Simulation summary

Sr3RhO5 (P4/mbm) | r2SCAN meta-GGA (remark: the magnetic order is undecided) | magnetization M: 0.1 μ_B/atom
ScHg2Sn (Cmcm) | r2SCAN+rVV10 | magnetization M: 0.0 μ_B/atom
Si(SeO3)2 (P63mc) | r2SCAN meta-GGA | magnetization M: 0.0 μ_B/atom
ThFe4Ni8 (I4/mmm) | r2SCAN meta-GGA | magnetization M: 1.2 μ_B/atom
manganese ditelluride (Pnnm) | r2SCAN meta-GGA | magnetization M: 0.0 μ_B/atom
SrCaSi2F12 (P-42m) | r2SCAN meta-GGA | magnetization M: 0.0 μ_B/atom
YMn2GaZr2N6 (Cm) | HSE06 hybrid DFT | magnetization M: 0.0 μ_B/atom
La3Hf4N3 (P-3) | r2SCAN meta-GGA (remark: the magnetic order is undecided) | magnetization M: 0.0 μ_B/atom
In3C (P-3) | r2SCAN meta-GGA | magnetization M: 0.0 μ_B/atom
RuB3 (I4/mmm) | r2SCAN meta-GGA | magnetization M: 0.0 μ_B/atom
MgCu2 (Fd-3m) | r2SCAN meta-GGA | magnetization M: 0.0 μ_B/atom
Fe3WO6 (Pa-3) | r2SCAN+U | magnetization M: 0.0 μ_B/atom
RaFe2O3(OH)2·9H2O (P-1) | r2SCAN+U+rVV10 | magnetization M: 0.0 μ_B/atom
Ag2AlO(BO3) (P2_1/c) | r2SCAN meta-GGA | magnetization M: 0.0 μ_B/atom
Sc2InN2 (P-3m1) | r2SCAN meta-GGA | magnetization M: 0.0 μ_B/atom
potassium orthovanadate (I-42m) | r2SCAN meta-GGA | magnetization M: 0.0 μ_B/atom
Zn3O2(CO3) (P63/mmc) | r2SCAN+rVV10 | magnetization M: 0.0 μ_B/atom
Ba7SrTi8O24 (I4mm) | HSE06 hybrid DFT | magnetization M: 0.0 μ_B/atom
Mg3Mn2N4 (C2/m) | r2SCAN meta-GGA | magnetization M: 0.0 μ_B/atom
Ta4Mn (R-3m) | r2SCAN meta-GGA | magnetization M: 0.0 μ_B/atom
Ca2MnO3 (R3m) | r2SCAN meta-GGA | magnetization M: 0.0 μ_B/atom
denningite-type MnTe2O5 | r2SCAN+U | magnetization M: 0.0 μ_B/atom
TiTaCr (P4/nmm) | r2SCAN meta-GGA | magnetization M: 0.0 μ_B/atom
Y2MgAl4TiO12 (Pm) | r2SCAN meta-GGA | magnetization M: 0.0 μ_B/atom